Task: estimate the MS2 result for zinc-blende gallium monoarsenide (F-43m).
Answer: theoretical E<sub>g</sub>^dir 0.849 eV
Experimentally, it has a band gap of 1.4 eV (zincblende).

Q: What does HSE06 give for CrCu2Pd (P4/mmm) (on the lattice of CrPt2Pd)?
A: The theoretical energy gap is 0.00 eV.

Q: What does r2SCAN+rVV10 give for Ru<sub>5</sub>Cu (P-6m2)?
A: The volume is 13.2 Å³/atom.

Q: What does MACE-MPA-0 (machine-learned potential) give for Ag2HgGeS2Te2 (C2) (-4.5% uniaxial strain along [010]) (remark: without LO-TO splitting)?
A: The maximum zone-center phonon frequency (no LO-TO splitting) is 304 cm⁻¹.

Q: What does PBEsol give for ScAl (P2<sub>1</sub>/m)?
A: The volume is 19.7 Å³/atom.

Q: What does r2SCAN give for CsAgH<sub>2</sub>I<sub>4</sub> (I422) (remark: without LO-TO splitting)?
A: The maximum zone-center phonon frequency (no LO-TO splitting) is 691 cm⁻¹.

Task: estimate the r2SCAN result for Sb2CrO2Te3 (I4/mmm).
Answer: volume 21.5 Å³/atom

Q: What does r2SCAN give for Y2ScNa3O6 (C2/m)?
A: The theoretical energy gap is 4.91 eV.

Task: estimate the PET-OMat-S (machine-learned potential) result for Mo<sub>5</sub>Ru<sub>3</sub> (Cmmm).
Answer: volume 15.2 Å³/atom

Task: estimate the r2SCAN+SOC result for HfZrZnGa (I-4m2).
Answer: theoretical energy gap 0.00 eV

Task: estimate the r2SCAN result for VWCr<sub>2</sub> (Fm-3m).
Answer: C44 87.93 GPa, Poisson's ratio (Voigt–Reuss–Hill average) 0.315, speed of sound (longitudinal, polycrystalline) 6.258 km/s, aggregate shear-wave velocity V<sub>S</sub> 3.252 km/s and Debye temperature from elastic wave velocities 461.6 K

Q: What does r2SCAN+D3(BJ) give for W<sub>2</sub>SnS<sub>3</sub>Se<sub>3</sub> (Cm) (-1.6% equibiaxial strain in (001))?
A: The softest optical mode frequency at q = 0 (negative if unstable) is 54.04 cm⁻¹.

Q: What does PBEsol give for mercuric peroxide (HgO<sub>2</sub>) (Pa-3)?
A: The D(E) averaged from about 0.4 eV below to about 0.4 eV above E<sub>F</sub> is 0.316 states/eV per atom.

Q: What does PBEsol give for gadolinium disilicate (Gd<sub>2</sub>Si<sub>2</sub>O<sub>7</sub>) (C2/m) (pressure: 10 GPa)?
A: The softest optical mode frequency at q = 0 (negative if unstable) is 68.56 cm⁻¹.

Q: What does PBEsol give for InGa<sub>3</sub>PSb<sub>3</sub> (P3m1)?
A: The ΔE<sub>f</sub> is -0.08 eV per atom.

Task: estimate the MACE-MPA-0 (machine-learned potential) result for La<sub>2</sub>NbAsO<sub>8</sub> (I-4m2) (-1% equibiaxial strain in (100)).
Answer: volume 16.0 Å³/atom